Calculated properties

Crystal & Space group & Functional & Result \\
\hline
Ba$_2$LaCu$_2$TaO$_8$ & P4/mmm & r²SCAN & mean electron mass 0.98 m_e \\
HgPt2Se3 & P-3m1 & r²SCAN & states at the Fermi level 0.12 per eV per atom \\
CuGa & P6/mmm & r²SCAN & interband ε2 (3 eV) 10; interband ε2 (5 eV) 7.0 \\
AcCuSb2 & P4/nmm & r2SCAN+rVV10 & states at Fermi level with spin-orbit coupling 0.29 per eV per atom \\